First-principles data

r²SCAN gives hexagonal Zr5AgGe3 in P6_3/mcm an average Zr Bader charge of 1.16 e, an average Ag Bader charge of -0.79 e and an average Ge Bader charge of -1.67 e.
r2SCAN+rVV10 gives monoclinic KTlGeTe2S in C2/m an average K Bader charge of 0.82 e, an average Tl Bader charge of 0.46 e, an average Ge Bader charge of 0.86 e, an average Te Bader charge of -0.62 e and an average S Bader charge of -0.90 e.
r2SCAN+U gives monoclinic FeCO3 in C2/c an average Fe Bader charge of 1.55 e, an average C Bader charge of 2.38 e and an average O Bader charge of -1.31 e.
r²SCAN predicts that tetragonal Ca2LaCu in P4mm has an average Ca Bader charge of 0.75 e, an average La Bader charge of 0.21 e and an average Cu Bader charge of -1.71 e.
r²SCAN predicts that ZrFeRu2C in P4/mmm has an average Zr Bader charge of 1.69 e, an average Fe Bader charge of 0.26 e, an average Ru Bader charge of -0.40 e and an average C Bader charge of -1.16 e.
r²SCAN gives tetragonal BaSn2Ge2 in I4/mmm an average Ba Bader charge of 1.28 e, an average Sn Bader charge of -0.14 e and an average Ge Bader charge of -0.51 e.
r²SCAN gives trigonal Ba3Rh2H12 in P-3m1 an average Ba Bader charge of 1.52 e, an average Rh Bader charge of 0.10 e and an average H Bader charge of -0.40 e.
r²SCAN gives tetragonal LaPd2ZnAl in P4/nmm an average La Bader charge of 1.59 e, an average Pd Bader charge of -1.58 e, an average Zn Bader charge of 0.07 e and an average Al Bader charge of 1.51 e.
r2SCAN+rVV10 predicts that Sc5ZrSb6 in C2/m has an average Sc Bader charge of 1.57 e, an average Zr Bader charge of 1.59 e and an average Sb Bader charge of -1.57 e.
r²SCAN predicts that Hf2CoRhSb2 in Pm has an average Hf Bader charge of 1.63 e, an average Co Bader charge of -0.97 e, an average Rh Bader charge of -1.40 e and an average Sb Bader charge of -0.45 e.
r2SCAN+rVV10 gives TlGa5I6 in C2/m an average Tl Bader charge of 0.56 e, an average Ga Bader charge of 0.55 e and an average I Bader charge of -0.55 e.
r²SCAN predicts that orthorhombic Sr6Au2In in Immm has an average Sr Bader charge of 1.12 e, an average Au Bader charge of -1.86 e and an average In Bader charge of -2.41 e.
r²SCAN predicts that tetragonal Ti5Ru4In in P4/mmm has an average Ti Bader charge of 1.35 e, an average Ru Bader charge of -1.49 e and an average In Bader charge of -0.78 e.
r2SCAN+rVV10 gives monoclinic C13H14N4OS in P2_1 an average C Bader charge of 0.38 e, an average H Bader charge of 0.08 e, an average O Bader charge of -1.24 e, an average N Bader charge of -1.27 e and an average S Bader charge of 0.28 e.
r2SCAN+rVV10 predicts that orthorhombic Cs2KAlSb2 in Ibam has an average Cs Bader charge of 0.69 e, an average K Bader charge of 0.71 e, an average Al Bader charge of 1.55 e and an average Sb Bader charge of -1.83 e.
r²SCAN gives cubic Ba2PdAu in Fm-3m an average Ba Bader charge of 1.20 e, an average Pd Bader charge of -1.25 e and an average Au Bader charge of -1.15 e.